{"compound": "Sc2GeSb2Te7", "space_group": "P-3m1", "system": "-1% biaxial strain in the (0001) plane", "method": "r2SCAN+rVV10", "energy difference ΔE with respect to the unstrained lattice [meV per atom]": 1.658, "avg. in-plane stress (+ = tension) [GPa]": -0.871}